Computed values

[vdW-DF] Ti2N2O (Cmc2_1), -4.5% [100] uniaxial strain: calculated energy band gap = 2.05 eV
[PBE] Hf3NbO8 (P-4m2) (remark: doubtful: it includes the strain energy of another functional's geometry): formation energy = -3.12 eV atom⁻¹
[HSEsol] NdLaCl4, 2D sheet: calculated energy band gap = 0.00 eV
[LDA] BeCd4Se2Te3 (Cm), +2% uniaxial strain along [001]: calculated energy band gap = 0.36 eV
[PBE] Cs5AgSe3 (P-62m): crystal density = 3.898 g/cm3, nearest-neighbor distance averaged over all atoms = 3.203 Å, unit cell dimension a = 9.633 Å, unit cell dimension c = 5.351 Å, Cs-site bond distance averaged over the first neighbor shell = 3.677 Å
[MACE-MPA-0+D3(BJ) (machine-learned potential)] HfPtS4 (P2/m): cell volume per atom = 19.9 A^3/atom
[PBEsol] Li2BiNbO6 (R3): m_e* = 0.80 m₀
[PBEsol] TiNbN2 (P4/mmm) (remark: doubtful): avg. Fermi velocity v_F = 7.686 10⁵ m/s
[PET-OMAD-S (machine-learned potential)] CdBe3S2Se2 (P3m1): formation energy = -0.78 eV atom⁻¹
[PBE0@PBE] Sn2SSe, 2D sheet: calculated energy band gap = 1.90 eV
[SevenNet-0 (machine-learned potential)] TaNbW4 (F-43m): bulk modulus = 247 GPa
[r2SCAN] HfZrTa2O8 (Pm), uniaxially strained by -4.5% along [100], zero transverse strain: density of electronic states g(E) within roughly 0.4 eV on either side of the Fermi level = 0.353 states/eV per atom, strain energy = 27.09 meV per atom, uniaxial normal stress (compression negative) = -17.72 GPa